Calculated properties

1. Cd-doped GaSe (10^17.68 cm⁻³) grown at 900 °C with an anion share of 0.77: HSE06 defect energies in mass action log₁₀(p/cm⁻³) 16.12, chemical potential excess over saturation -0.0352 eV